First-principles data

compound; symmetry; case; functional; remark; result
LuF3 (lutetium fluoride); #221; chlorine substitutional on fluorine (Cl_F), 1 of 24 replaced; r2SCAN; -; "length of lattice vector a 4.224 Å; ⟨d⟩ from the doped site to its 2 NNs 2.582 Å; change in average atomic volume -2.925 %"
Cs2KRhCl6; Fm-3m; -; SG4; doubtful: it includes the strain energy of another functional's geometry; formation enthalpy -1.43 eV/atom
WV3Se8; -; sheet; HSE06; -; "N(E) within ~0.4 eV of E_F 0.126 states/eV per atom; electron spin polarization in an energy window around E_F -9.52 %; maximum atom-resolved spin moment 1.355 μ_B"
Zn4CuNiSe8; F-43m; -; PBEsol; -; N(E) within ~0.4 eV of E_F 0.737 states/eV per atom
BaCuP2O7; #2; neutral oxygen vacancy (V_O) (site 4 of 7), 44-site supercell; r2SCAN+D3(BJ); -; "net magnetic moment of the simulation cell (spin only) 4 μ_B; maximum atom-resolved spin moment 0.739 μ_B"
TaNbSi2P2; #99; -; r2SCAN; -; N(E) within ~0.4 eV of E_F 0.220 states/eV per atom
GaBAs2; #156; selenium substitutional on arsenic (Se_As) (site 3 of 6), 1 of 24 replaced; r2SCAN; -; "length of lattice vector a 3.718 Å; c 18.28 Å; ⟨d⟩ from the doped site to its 4 NNs 2.329 Å; change in average atomic volume 0.678 %"
SrIr6SiAs3; #187; neutral arsenic vacancy (V_As), 33-site supercell; r2SCAN+SOC; -; N(E) within ~0.4 eV of E_F 0.408 states/eV per atom